Calculated properties

| Crystal | Space group | System | Method | Remark | Result |
|---|---|---|---|---|---|
| trigonal V3WGa2C2 | P3m1 | - | AM05+SOC | doubtful: it includes the strain energy of another functional's geometry | formation energy per atom -0.45 eV atom⁻¹ |
| hexagonal LaPt4Pd | P-6m2 | - | SG4 | - | average DOS within approximately ±0.2 eV of the Fermi level 0.713 states/eV per atom |
| tetragonal In2GaP2As | I-4m2 | (001) biaxial strain, ε = +1.5% | r²SCAN | - | relative change in the (001) interplanar spacing -1.536 % |
| CuZn2Al | Pmmn | - | GGA-PBEsol | - | V/N 13.7 Å3/atom |
| trigonal BaMnZnF6 | P312 | - | MACE-MPA-0 (machine-learned potential) | - | lowest optical phonon frequency at Γ (imaginary shown as negative) 56.14 cm^-1 |
| trigonal Mo3S3Se2Te | P3m1 | under uniaxial strain of +1.6% in the [1-100] direction | LDA | - | V/N 19.1 Å3/atom |
| orthorhombic ZnSiAsP | I212121 | - | GGA-PBEsol | doubtful | static k value 13.4 |
| monoclinic ordered Cd0.5Hg0.5Se0.25S0.5Te0.25 | Pm | under uniaxial strain of +1% in the [010] direction | r²SCAN | - | maximum distance from Te to its first-shell neighbors 2.842 angstrom; mean ε_trans -0.367 % |